First-principles data

MoPtAl2 in P4/mmm
functional: DFT-r2SCAN
volume: 15 Å³/atom

Ag2TeF6 in P-31m, No. 162
functional: rSCAN
remark: doubtful: it includes the strain energy of another functional's geometry
energy of formation: -1.7 eV/atom